## InSbCl6 (P312)
PET-MAD-S 1.6+D3(BJ) (machine-learned potential) results
bulk modulus: 12 GPa

## NiCo5 (P2/m), on the lattice of NiCu5
PET-OMat-S (machine-learned potential) results
remark: without LO-TO splitting
ω_max(Γ): 226 cm^-1

## CoNi3Fe2 (P2/m)
r2SCAN results
remark: without LO-TO splitting
ω_max(Γ): 292 cm^-1

## CaIrSn (P4/nmm)
MACE-MPA-0 (machine-learned potential) results
elastic stiffness constant C44: 19.33 GPa
Hill-averaged Poisson ratio: 0.284
v_L (polycrystal): 3.180 km/s
polycrystalline transverse sound velocity: 1.748 km/s
Debye temperature from elastic constants: 202.1 K

## CaAlSb (I4/mmm)
LDA results
heat of formation: -0.57 eV atom⁻¹

## Ra2MgCaSe4 (P2/m)
PET-MAD-S 1.6+D3(BJ) (machine-learned potential) results
cell volume per atom: 30.5 Å^3/atom

## Ga5AlP4As2 (P3m1)
WC results
electron effective mass m*: 0.22 m_e

## HfZrTiSe6 (P312)
rVV10 results
remark: without LO-TO splitting
ω_max(Γ): 239 cm^-1

## In5NP2As2 (R3m)
GFN1-xTB (tight binding) results
remark: without LO-TO splitting
ω_max(Γ): 444 cm^-1

## BeCdO2 (P-4m2)
N12 results
remark: doubtful
average electronic part of the relative permittivity: 4.776
long-wavelength refractive index n_∞ averaged over polarisation directions: 2.186

## Sc2GaN3 (Immm), +2.4% biaxial strain in the (001) plane, other dimensions held
SG4 results
calculated minimum direct band gap: 1.730 eV

## SrAlF6 (Fm-3m)
PBEsol results
heat of formation: -3.17 eV atom⁻¹

## HfZrTiTeS5 (P1)
r²SCAN+D3(BJ) results
heat of formation: -1.62 eV atom⁻¹

## In4GaAl3As8 (I-4m2)
PET-MAD-S 1.6+D3(BJ) (machine-learned potential) results
remark: without LO-TO splitting
ω_max(Γ): 349 cm^-1

## NaBe4As3 (P4/mmm)
r2SCAN results
electron effective mass m*: 0.41 m_e

## Cd5S3Se2 (I-4m2), -2% uniaxial strain along [001]
HSE06 results
lowest zone-centre optic mode frequency (negative when imaginary): 39.22 cm^-1